Calculated properties

| Compound | Space group | System | Functional | Remark | Result | measured |
|---|---|---|---|---|---|---|
| IrCuAl2 | Cmme | (110) surface, 8.7 Å film | rev-vdW-DF2 | - | density of states within about 0.2 eV of the Fermi level 0.388 states/eV per atom | - |
| TiMo3N4 | #187 | manganese-on-molybdenum substitution (MnMo) (site 2 of 2), 1/12 substitution | DFT-PBE | doubtful: it includes the strain energy of another functional's geometry | substitution energy 0.67 eV | - |
| Y4O4TeSe | #65 | - | DFT-PBEsol | - | bulk modulus 88 GPa | - |
| Ge2Bi2Se5 | #164 | two-dimensional structure, 2 ML | DFT-r2SCAN | - | electron affinity 4.75 eV | - |
| θ-alumina (100) surface | #12 | 11.6-Å-thick slab | DFT (LDA) | - | calculated band gap 4.60 eV | bulk Al2O3 (θ, C2/m): band gap 7.4 eV |
| NaLiO | Pnma | - | PBEsol+D3(BJ) | doubtful: it includes the strain energy of another functional's geometry | formation energy -1.62 eV/atom | - |
| CsRbCd2F6 | #225 | - | DFT-PBE | - | bulk modulus 54 GPa | - |
| Cd3Zn2S2Se3 | Cm | - | Stillinger-Weber (force field) | without LO-TO splitting | highest zone-center phonon 425 cm-1 | - |
| D022-TiGa3 | - | - | PBE+rVV10L | - | density of states within about 0.2 eV of the Fermi level 0.378 states/eV per atom; mean Fermi velocity 5.364 10⁵ m/s | - |
| Zn2SSe | #26 | - | SevenNet-l3i5+D3(BJ) (machine-learned potential) | - | formation energy -0.76 eV/atom | - |
| TaVRu2 | #123 | - | DFT (LDA) | - | density of states within about 0.2 eV of the Fermi level 0.978 states/eV per atom; mean Fermi velocity 3.454 10⁵ m/s | - |
| SnGe | Pmma | - | DFT (LDA) | - | volume 27.3 Å³/atom | - |
| NaCl-type silver chloride (001) surface | - | 16.3-Å-thick slab | DFT-PBEsol | - | surface energy 0.20 J/m2 | - |
| WMoSi4 (010) surface | #65 | 7.8-Å-thick slab | DFT-PBEsol | - | work function 4.45 eV | - |
| AuCuFe2Bi2 (001) surface | #115 | 22.7-Å-thick slab | DFT-PBEsol | doubtful: it includes the strain energy of another functional's geometry | surface energy 0.67 J/m2 | - |
| Ba2NaAgCu2O4 | #2 | palladium-on-copper substitution (PdCu) (6-fold site), 1/6 substitution | DFT-PBE | - | substitution energy 0.98 eV | - |